- SrTiO3 (R3m): rigid-ion Morse (force field) relative energy vs. the P4mm polymorph 0.000 meV atom⁻¹
- ilmenite-type MgGeO3 (R-3): MACE-MPA-0+D3(BJ) (machine-learned potential) relative energy vs. the P4mm polymorph -297.3 meV atom⁻¹
- PbHfO3 (I4/m): r²SCAN relative energy vs. the P4mm polymorph 67.06 meV atom⁻¹